Simulation summary

LaAu11Ga intermetallic [C2/m] / r2SCAN / unscreened Drude plasma energy: 4.44 eV / minimum unscreened plasma energy over polarizations: 3.79 eV / localized surface plasmon resonance quality factor −ε_1/ε_2 at 633 nm: 0.66 / solar energy absorption of an opaque layer: 33 % / daylight transmittance of a 10 nm film: 32 % / bandwidth of hyperbolic dispersion: 0.00 eV
Ca2Pt2Sn intermetallic [Immm] / r2SCAN / unscreened Drude plasma energy: 4.58 eV / minimum unscreened plasma energy over polarizations: 2.55 eV / lowest plasmon frequency: 11.53 eV / localized surface plasmon resonance quality factor −ε_1/ε_2 at 633 nm: 0.14 / solar energy absorption of an opaque layer: 43 % / daylight transmittance of a 10 nm film: 44 %
ZrIr2Si2 [I4/mmm] / r2SCAN / unscreened Drude plasma energy: 5.18 eV / minimum unscreened plasma energy over polarizations: 4.52 eV / lowest plasmon frequency: 19.44 eV / solar energy absorption of an opaque layer: 45 % / daylight transmittance of a 10 nm film: 31 % / bandwidth of hyperbolic dispersion: 0.00 eV
LaNiCu2Zn [Imm2] / r2SCAN / unscreened Drude plasma energy: 5.00 eV / minimum unscreened plasma energy over polarizations: 3.96 eV / lowest plasmon frequency: 11.78 eV / localized surface plasmon resonance quality factor −ε_1/ε_2 at 633 nm: 0.38 / solar energy absorption of an opaque layer: 33 % / daylight transmittance of a 10 nm film: 25 %
CmIn [P4/mmm] / r2SCAN / unscreened Drude plasma energy: 4.07 eV / minimum unscreened plasma energy over polarizations: 1.98 eV / lowest plasmon frequency: 12.57 eV / localized surface plasmon resonance quality factor −ε_1/ε_2 at 633 nm: 0.04 / solar energy absorption of an opaque layer: 43 % / daylight transmittance of a 10 nm film: 23 %
Mn3Fe3Ge2 [P-6m2] / r2SCAN / unscreened Drude plasma energy: 3.13 eV / lowest plasmon frequency: 17.75 eV / solar energy absorption of an opaque layer: 43 % / daylight transmittance of a 10 nm film: 22 % / absorptive part ε_2 of the interband dielectric function averaged from 800 to 2500 nm: 38
Ti2CrRu intermetallic [P4/mmm] / r2SCAN / unscreened Drude plasma energy: 4.82 eV / minimum unscreened plasma energy over polarizations: 4.31 eV / lowest plasmon frequency: 10.21 eV / solar energy absorption of an opaque layer: 45 % / daylight transmittance of a 10 nm film: 13 % / bandwidth of hyperbolic dispersion: 0.00 eV
Ti2Pd2Cu3 intermetallic [C2/m] / r2SCAN / unscreened Drude plasma energy: 3.30 eV / minimum unscreened plasma energy over polarizations: 2.03 eV / lowest plasmon frequency: 11.93 eV / solar energy absorption of an opaque layer: 47 % / daylight transmittance of a 10 nm film: 21 % / bandwidth of hyperbolic dispersion: 0.00 eV
Sr3CaRh intermetallic [C2221] / r2SCAN+rVV10 / unscreened Drude plasma energy: 2.66 eV / minimum unscreened plasma energy over polarizations: 2.59 eV / lowest plasmon frequency: 5.51 eV / localized surface plasmon resonance quality factor −ε_1/ε_2 at 633 nm: 0.70 / solar energy absorption of an opaque layer: 40 % / daylight transmittance of a 10 nm film: 50 %
barium iridium antimonide (BaIrSb) [P213] / r2SCAN+rVV10 / unscreened Drude plasma energy: 2.39 eV / lowest plasmon frequency: 11.56 eV / solar energy absorption of an opaque layer: 52 % / daylight transmittance of a 10 nm film: 24 % / absorptive part ε_2 of the interband dielectric function averaged from 800 to 2500 nm: 20
theta-CuGa2 [P4/mmm] / r2SCAN / unscreened Drude plasma energy: 7.91 eV / minimum unscreened plasma energy over polarizations: 6.54 eV / lowest plasmon frequency: 14.66 eV / localized surface plasmon resonance quality factor −ε_1/ε_2 at 633 nm: 0.13 / solar energy absorption of an opaque layer: 29 % / daylight transmittance of a 10 nm film: 11 %
Ti2Ta2Pt intermetallic [I4/mmm] / r2SCAN / unscreened Drude plasma energy: 5.10 eV / minimum unscreened plasma energy over polarizations: 3.45 eV / lowest plasmon frequency: 13.52 eV / localized surface plasmon resonance quality factor −ε_1/ε_2 at 633 nm: 0.47 / solar energy absorption of an opaque layer: 35 % / daylight transmittance of a 10 nm film: 22 %
Ca3Pd7In2 [R-3m] / r2SCAN / unscreened Drude plasma energy: 3.47 eV / minimum unscreened plasma energy over polarizations: 3.00 eV / lowest plasmon frequency: 8.42 eV / localized surface plasmon resonance quality factor −ε_1/ε_2 at 633 nm: 0.37 / solar energy absorption of an opaque layer: 37 % / daylight transmittance of a 10 nm film: 29 %
Mg12Zn6Ga intermetallic [R-3] / r2SCAN / unscreened Drude plasma energy: 5.87 eV / minimum unscreened plasma energy over polarizations: 5.76 eV / lowest plasmon frequency: 11.76 eV / localized surface plasmon resonance quality factor −ε_1/ε_2 at 633 nm: 2.1 / solar energy absorption of an opaque layer: 14 % / daylight transmittance of a 10 nm film: 16 %
CaPt2AlSn intermetallic [P4/nmm] / r2SCAN / unscreened Drude plasma energy: 4.53 eV / minimum unscreened plasma energy over polarizations: 3.42 eV / lowest plasmon frequency: 14.18 eV / localized surface plasmon resonance quality factor −ε_1/ε_2 at 633 nm: 1.1 / solar energy absorption of an opaque layer: 34 % / daylight transmittance of a 10 nm film: 44 %
Ba2PdAg intermetallic [Fm-3m] / r2SCAN / unscreened Drude plasma energy: 4.43 eV / lowest plasmon frequency: 1.15 eV / interband transition threshold: 1.37 eV / transparency window width above the plasmon energy: 0.22 eV / solar energy absorption of an opaque layer: 51 % / daylight transmittance of a 10 nm film: 26 %